compound & space group & system & method & remark & Cd 3d core-level binding energy shift relative to substitutional Cd on the Ga site in charge state -1 [eV] \\
\hline
wurtzite GaN & P6$_3$mc & Ga-site Ge paired with Ga-site Cd, charge 0, atom: Cd with 4 N at 2.17 to 2.22 Å, part of the defect & PBEsol ΔSCF on r²SCAN geometries & such values missed their lab check, which had only other elements & 0.46 \\